Calculated properties

Mo2NbN3 in P-3m1 by PET-MAD-S 1.6 (machine-learned potential) (remark: without LO-TO splitting) → highest zone-center phonon frequency 487 cm-1
orthorhombic AlAs3Ga2 in Imm2, no. 44, biaxially strained by -1.6% in the (001) plane by CHGNet 0.3.0 (machine-learned potential) (remark: without LO-TO splitting) → highest zone-center phonon frequency 203 cm-1